orthorhombic Cu2CdSiTe4 in Aem2
functional: PBEsol+D3(BJ)
heat of formation: -0.04 eV/atom

tetragonal Ba2RuHgN in P4/mmm
functional: BEEF-vdW
heat of formation: -0.40 eV/atom

trigonal LuHBrI in P-3m1, P-3m1-type order, 15% pairs of dissimilar atoms
functional: optPBE-vdW
remark: doubtful: it includes the strain energy of another functional's geometry
heat of formation: -1.50 eV/atom

TaV3Ir2Co4 in Pmc21
functional: r2SCAN
heat of formation: -0.22 eV/atom

rhombohedral GaAl3BAs5 in R3m, R3m-type order, 21% pairs of dissimilar atoms
functional: r2SCAN
heat of formation: -0.35 eV/atom

rhombohedral MgLa2SiSe6 in R-3
functional: HSE06
heat of formation: -1.41 eV/atom

monoclinic BaFe2Sb4O14 in C2/c
functional: r2SCAN
remark: doubtful: it includes the strain energy of another functional's geometry
heat of formation: -1.50 eV/atom

CoRu2PdGe4 in Pm
functional: r2SCAN
remark: doubtful: it includes the strain energy of another functional's geometry
heat of formation: -0.28 eV/atom